{"formula": "CN6O", "sg": "Pnma, #62", "case": "under biaxial strain of +1.5% in the (001) plane", "xc": "r2SCAN+D3(BJ)", "mean nearest-neighbour distance [Å]": 1.180, "minimum first-shell distance around C [Å]": 1.217, "longest C–X distance (X = first-shell neighbor) [Å]": 1.217, "strain along the (001) plane normal [%]": -0.773}
{"formula": "thortveitite-type In2Ge2O7", "sg": "C2/m", "case": "-2.4% biaxial strain in the (100) plane", "xc": "HSE", "remark": "doubtful: two programs disagree under PBEsol", "mean nearest-neighbour distance [Å]": 1.802, "minimum first-shell distance around O [Å]": 1.719, "longest O–X distance (X = first-shell neighbor) [Å]": 1.741}
{"formula": "Ta3Ni", "sg": "Pm-3n, #223", "case": "constrained to the Ta3Pd lattice", "xc": "r²SCAN", "mean nearest-neighbour distance [Å]": 2.659, "mean distance between the nickel site and the 12 closest atoms [Å]": 2.887}
{"formula": "niobium arsenide (NbAs)", "sg": "I41md, #109", "case": "constrained to the NbP lattice", "xc": "r²SCAN", "mean nearest-neighbour distance [Å]": 2.541, "mean distance between the arsenic site and the 6 closest atoms [Å]": 2.542}
{"formula": "Hf5Si3", "sg": "P63/mcm, #193", "case": "constrained to the Ti5Si3 lattice", "xc": "r²SCAN", "mean nearest-neighbour distance [Å]": 2.568, "Hf-site bond distance averaged over the first neighbor shell [Å]": 2.890}
{"formula": "Co3Al4", "sg": "I4/mmm, #139", "case": "under biaxial strain of +1.5% in the (001) plane, other dimensions fixed", "xc": "GGA-PBEsol", "mean nearest-neighbour distance [Å]": 2.448, "minimum first-shell distance around Co [Å]": 2.395, "longest Co–X distance (X = first-shell neighbor) [Å]": 3.036}
{"formula": "CoPd2Cu4", "sg": "R3m, #160", "case": "constrained to the CoPd2Ni4 lattice", "xc": "GGA-PBEsol", "mean nearest-neighbour distance [Å]": 2.507, "mean distance between the copper site and the 12 closest atoms [Å]": 2.545}
{"formula": "Mg4Li3Ge", "sg": "R-3m", "case": "on the lattice of Mg4Ag3Ge", "xc": "r²SCAN", "mean nearest-neighbour distance [Å]": 2.839, "Li-site bond distance averaged over the first neighbor shell [Å]": 3.011}
{"formula": "Y3InAlN5", "sg": "R3m", "case": "on the lattice of Sc3InAlN5", "xc": "r²SCAN", "mean nearest-neighbour distance [Å]": 2.206, "mean distance between the yttrium site and the 6 closest atoms [Å]": 2.279}
{"formula": "SrP2PtO6", "sg": "R-3", "case": "on the lattice of SrB2PtO6", "xc": "r²SCAN", "mean nearest-neighbour distance [Å]": 1.742, "mean distance between the phosphorus site and the 3 closest atoms [Å]": 1.590}
{"formula": "ordered LaNiSn0.5Si0.5As", "sg": "P4mm, #99", "case": "under biaxial strain of +1% in the (001) plane, other dimensions fixed", "xc": "r²SCAN", "mean nearest-neighbour distance [Å]": 2.587, "minimum first-shell distance around Sn [Å]": 2.514, "longest Sn–X distance (X = first-shell neighbor) [Å]": 2.643}
{"formula": "Ir5CoAl4", "sg": "P4/mmm, #123", "case": "under biaxial strain of +1% in the (001) plane, other dimensions fixed", "xc": "GGA-PBEsol", "mean nearest-neighbour distance [Å]": 2.578, "minimum first-shell distance around Al [Å]": 2.558, "longest Al–X distance (X = first-shell neighbor) [Å]": 3.043}
{"formula": "V2Ru3Ir3", "sg": "R-3m, #166", "case": "+5.4% shear deformation between [0001] and [11-20]", "xc": "r²SCAN", "mean nearest-neighbour distance [Å]": 2.624, "minimum first-shell distance around Ru [Å]": 2.624, "longest Ru–X distance (X = first-shell neighbor) [Å]": 2.742}
{"formula": "RbInI4O12", "sg": "C2, #5", "case": "under biaxial strain of +1% in the (001) plane, other dimensions fixed", "xc": "r²SCAN", "mean nearest-neighbour distance [Å]": 1.885, "minimum first-shell distance around O [Å]": 1.786, "longest O–X distance (X = first-shell neighbor) [Å]": 2.134}
{"formula": "ordered Ba0.5Ca0.5PdSi", "sg": "P4mm, #99", "case": "constrained to the BaCaNi2Si2 lattice", "xc": "r²SCAN", "mean nearest-neighbour distance [Å]": 2.671, "mean distance between the palladium site and the 4 closest atoms [Å]": 2.432}
{"formula": "HfCo2NiGe2", "sg": "P-4m2, #115", "case": "constrained to the HfPd2NiGe2 lattice", "xc": "GGA-PBEsol", "mean nearest-neighbour distance [Å]": 2.571, "mean distance between the cobalt site and the 9 closest atoms [Å]": 2.672}
{"formula": "theta-alumina", "sg": "C2/m, #12", "case": "+1.12% shear deformation between [100] and [010]", "xc": "HSE", "mean nearest-neighbour distance [Å]": 1.785, "minimum first-shell distance around Al [Å]": 1.753, "longest Al–X distance (X = first-shell neighbor) [Å]": 2.003}
{"formula": "Al4Se3S2", "sg": "C2/m, #12", "case": "constrained to the In4Se3S2 lattice", "xc": "r²SCAN", "mean nearest-neighbour distance [Å]": 2.484, "mean distance between the aluminum site and the 6 closest atoms [Å]": 2.811}
{"formula": "Pb3CdSeTe3", "sg": "Cm, #8", "case": "under biaxial strain of +3% in the (001) plane, other dimensions fixed", "xc": "r²SCAN", "mean nearest-neighbour distance [Å]": 3.030, "minimum first-shell distance around Cd [Å]": 2.766, "longest Cd–X distance (X = first-shell neighbor) [Å]": 3.810}
{"formula": "BaNiGa2", "sg": "Cmcm, #63", "case": "+3.38% shear deformation between [001] and [010]", "xc": "r²SCAN", "mean nearest-neighbour distance [Å]": 2.639, "minimum first-shell distance around Ni [Å]": 2.446, "longest Ni–X distance (X = first-shell neighbor) [Å]": 2.497}
{"formula": "In3Ga4Sb3As4", "sg": "R3m, #160", "case": "under biaxial strain of -3% in the (10-10) plane, other dimensions fixed", "xc": "r²SCAN", "mean nearest-neighbour distance [Å]": 2.515, "minimum first-shell distance around As [Å]": 2.404, "longest As–X distance (X = first-shell neighbor) [Å]": 2.593}
{"formula": "fluorite-type PtSn2", "sg": "Fm-3m, #225", "case": "+6.75% shear deformation between [110] and [001]", "xc": "r²SCAN", "mean nearest-neighbour distance [Å]": 2.752, "minimum first-shell distance around Pt [Å]": 2.752, "longest Pt–X distance (X = first-shell neighbor) [Å]": 2.864}
{"formula": "AuGaS2", "sg": "I-42d, #122", "xc": "HSE", "remark": "doubtful: two programs disagree under PBEsol", "mean nearest-neighbour distance [Å]": 2.350, "lattice parameter c [Å]": 10.65}
{"formula": "γ-ZrH", "sg": "P42/mmc", "case": "+1.6% biaxial strain in the (001) plane, other dimensions held", "xc": "r²SCAN", "mean nearest-neighbour distance [Å]": 2.066, "minimum first-shell distance around Zr [Å]": 2.066, "longest Zr–X distance (X = first-shell neighbor) [Å]": 2.066}
{"formula": "LiAgNaTaTe4", "sg": "P222, #16", "case": "constrained to the LiAgCuTaTe4 lattice", "xc": "r²SCAN", "mean nearest-neighbour distance [Å]": 2.675, "mean distance between the sodium site and the 4 closest atoms [Å]": 2.801}
{"formula": "barium bismuthate (BaBiO3)", "sg": "Pm-3m, #221", "case": "at p = 3 GPa", "xc": "GGA-PBEsol", "remark": "doubtful: the cells may differ in a second way, such as a distortion that only some of them made, so their differences needn't come from the stated change", "mean nearest-neighbour distance [Å]": 2.338, "minimum first-shell distance around Bi [Å]": 2.155, "longest Bi–X distance (X = first-shell neighbor) [Å]": 2.174}
{"formula": "Zn2CdSe3", "sg": "Cmc21", "case": "on the lattice of Zn2CdS3", "xc": "r²SCAN", "mean nearest-neighbour distance [Å]": 2.372, "mean distance between the selenium site and the 4 closest atoms [Å]": 2.407}
{"formula": "Cd2AsN3", "sg": "Cmc21, #36", "case": "constrained to the Mg2AsN3 lattice", "xc": "HSE", "mean nearest-neighbour distance [Å]": 1.846, "mean distance between the cadmium site and the 4 closest atoms [Å]": 2.136}
{"formula": "Ti2CoCuAl4", "sg": "R-3m, #166", "case": "under biaxial strain of +1% in the (11-20) plane, other dimensions fixed", "xc": "r²SCAN", "mean nearest-neighbour distance [Å]": 2.528, "minimum first-shell distance around Cu [Å]": 2.728, "longest Cu–X distance (X = first-shell neighbor) [Å]": 2.932}
{"formula": "Pb3Hg3S2Se4", "sg": "P-3m1, #164", "case": "constrained to the Pb3Sn3S2Se4 lattice", "xc": "GGA-PBEsol", "mean nearest-neighbour distance [Å]": 2.952, "mean distance between the mercury site and the 6 closest atoms [Å]": 2.931}
{"formula": "Re3Al5", "sg": "Cmmm, #65", "case": "constrained to the Mn3Al5 lattice", "xc": "GGA-PBEsol", "mean nearest-neighbour distance [Å]": 2.579, "mean distance between the rhenium site and the 12 closest atoms [Å]": 2.677}
{"formula": "Ga3Al5N7P", "sg": "P3m1, #156", "case": "+1.5% shear deformation between [1-100] and [0001]", "xc": "r²SCAN", "mean nearest-neighbour distance [Å]": 1.935, "minimum first-shell distance around Ga [Å]": 1.950, "longest Ga–X distance (X = first-shell neighbor) [Å]": 2.197}